Computed values

At the HSE06@PBE level, normal spinel MgGa2O4 shows a calculated band-gap energy of 5.0 eV.

According to DFT (PBEsol), ordered Sn0.5Ge0.25Si0.25O2 [No. 6] ((001) plane strained biaxially by -0.75%) has a calculated band-gap energy of 1.6 eV.

At the HSE03 level, Pb3STe2 [No. 139] (+1.6% biaxial strain parallel to (001), zero out-of-plane strain) shows a calculated band-gap energy of 0.7 eV.

At the DFT (PBEsol) level, a sheet of W3MoS8 (-2% uniaxial strain in its plane, at right angles to a shortest lattice vector) shows a calculated band-gap energy of 1.8 eV.

According to DFT-LDA, thortveitite-type Cu2As2O7 has a calculated band-gap energy of 0.0 eV.

At the HSEsol level, Y2SiGeO7 [No. 8] shows a calculated band-gap energy of 6.2 eV.

At the r2SCAN meta-GGA level, ordered SrPd2AsSb0.5P0.5 [No. 99] shows a calculated band-gap energy of 0.0 eV.

As measured, unstrained CoB (Pnma) has a band gap of 0 eV (a metal, no gap). At the DFT (PBEsol) level, CoB [Pnma] (+2% uniaxial strain along [100]) shows a calculated band-gap energy of 0.0 eV.